{"formula": "clean AlN(10-10)", "case": "reaction SiH4(g) → SiH3* + H* (dissociative adsorption; SiH3 goes to the Al atom and H to the N atom) at two top atoms that face each other across a trough (bare Al and bare N), 1.23 nm² cell", "xc": "r2SCAN+rVV10", "formed Si-Al bond length in the final state (FS) [Å]": 2.52, "formed H-N bond length in the final state (FS) [Å]": 1.02}